DFT results

r²SCAN+rVV10 gives Nb2Te3 (space group C2/m) a bulk modulus K of 55 GPa.

r2SCAN meta-GGA gives hexagonal ZnSc4N3 (space group #194) a bulk modulus K of 138 GPa.

r2SCAN meta-GGA predicts that Nb4GeC3 (space group P63/mmc) has a bulk modulus K of 238 GPa.

r2SCAN meta-GGA gives triclinic Tl3GeTe3 (space group #2) a bulk modulus K of 15 GPa.

r2SCAN meta-GGA predicts that TmPt3Ga2 (space group P63/mmc) has a bulk modulus K of 162 GPa.

r2SCAN meta-GGA gives B19 WIr (space group Pmma) a bulk modulus K of 359 GPa.

r2SCAN meta-GGA predicts that Nb6Co16Ge7 (space group Fm-3m) has a bulk modulus K of 208 GPa.

r²SCAN+rVV10 predicts that ilmenite-type ZnGeO3 (space group #148) has a bulk modulus K of 203 GPa.

r2SCAN meta-GGA gives monoclinic Y6Ir2O (space group #14) a bulk modulus K of 76 GPa.

r²SCAN+rVV10 gives Ti8N5 (space group P-4m2) a bulk modulus K of 224 GPa.

GGA-PBEsol gives orthorhombic Ni3B (space group #62) a bulk modulus K of 256 GPa.

r2SCAN meta-GGA gives cubic Ta3Cr3N (space group #227) a bulk modulus K of 257 GPa.

r2SCAN meta-GGA predicts that tetragonal ZnIn2SnN4 (space group #121) has a bulk modulus K of 144 GPa.

r2SCAN meta-GGA predicts that triclinic CuV2O6 (space group #2) has a bulk modulus K of 42 GPa.

r2SCAN meta-GGA gives monoclinic TiW23Rh48 (space group #6) a bulk modulus K of 307 GPa.

r2SCAN meta-GGA gives rhombohedral Sc3AlO6 (space group #148) a bulk modulus K of 194 GPa.